DFT results

TiRhAs [P-62m]
functional: r²SCAN
formation energy: -0.92 eV/atom

strontium indate (SrIn2O4) [P2_1/m]
functional: r²SCAN
formation energy: -2.21 eV/atom

PdNi5 [P-62m]
functional: r²SCAN
remark: doubtful: it includes the strain energy of another functional's geometry
formation energy: 0.08 eV/atom

IrBi2 [C2/m]
functional: MACE-MPA-0 (machine-learned potential)
formation energy: -0.02 eV/atom

VMoRu [P4/nmm]
functional: HSE06
remark: doubtful: it includes the strain energy of another functional's geometry
formation energy: -0.20 eV/atom

KRhTe2 [P-3m1]
functional: PBEsol
formation energy: -0.63 eV/atom

ScBi3O6 [P2_1/c]
functional: LDA
remark: doubtful: it includes the strain energy of another functional's geometry
formation energy: -2.09 eV/atom

TaNbGe4 [C2/m]
functional: r²SCAN
formation energy: -0.20 eV/atom

MgFeIr2 [Fm-3m]
functional: LDA
remark: doubtful: it includes the strain energy of another functional's geometry
formation energy: -0.12 eV/atom

Ni2Se3S [C2/m]
functional: r²SCAN+D3(BJ)
formation energy: -0.36 eV/atom

Sr4SnS5 [I4/m]
functional: SCAN
remark: doubtful: it includes the strain energy of another functional's geometry
formation energy: -2.05 eV/atom

Pt3Ir2Co [Cmmm]
functional: N12
formation energy: 0.07 eV/atom

perovskite GdVO3
functional: r²SCAN
remark: not the ground state; doubtful: it includes the strain energy of another functional's geometry
formation energy: -3.27 eV/atom

Ba3AuAg3 [C2/m]
functional: SevenNet-0 (machine-learned potential)
formation energy: -0.45 eV/atom

ZnHg3Te4 [P-43m]
functional: vdW-DF-C09
remark: doubtful: it includes the strain energy of another functional's geometry
formation energy: -0.11 eV/atom

CoAgCu4 [P4mm]
functional: PBEsol
formation energy: 0.13 eV/atom

Mg4Al3GaTe4Se6 [Cm]
functional: rev-vdW-DF2
formation energy: -0.77 eV/atom

CaIn2Ge2 [P-3m1]
functional: HSE06
remark: doubtful: it includes the strain energy of another functional's geometry
formation energy: -0.30 eV/atom

ScAuZnIn [F-43m]
functional: HSE06
remark: doubtful: it includes the strain energy of another functional's geometry
formation energy: -0.50 eV/atom

LiScF4 [I41/a]
functional: r²SCAN+rVV10
formation energy: -3.95 eV/atom

SrBiO2Cl [P2_1/m]
functional: TM
remark: doubtful: it includes the strain energy of another functional's geometry
formation energy: -2.14 eV/atom

Ti4CoNiAl5 [Pm]
functional: PBEsol
formation energy: -0.44 eV/atom

CrCu8 [I4/mmm]
functional: PBEsol
formation energy: 0.12 eV/atom

BiSbWO6 [Cm]
functional: PBEsol
formation energy: -1.74 eV/atom

AlY [Pm-3m]
functional: r²SCAN
remark: doubtful: it includes the strain energy of another functional's geometry
formation energy: -0.45 eV/atom

Li2TlCl3 [Immm]
functional: mBEEF
remark: doubtful: it includes the strain energy of another functional's geometry
formation energy: -1.76 eV/atom

Hf2Ta2AlC3 [P6_3/mmc]
functional: LDA
formation energy: -0.82 eV/atom

FeCo3Ni3 [P6_3/m]
functional: HSE06
remark: doubtful: it includes the strain energy of another functional's geometry
formation energy: -0.12 eV/atom

Al5GaS6 [Cm]
functional: r²SCAN+D3(BJ)
formation energy: -0.98 eV/atom

Nb3Pd2 [I4/mmm]
functional: r²SCAN
formation energy: -0.26 eV/atom

BaAg4As2 [P42/mnm]
functional: r²SCAN
formation energy: -0.41 eV/atom

MgGa2Se2Te2 [C2]
functional: r²SCAN
formation energy: -0.75 eV/atom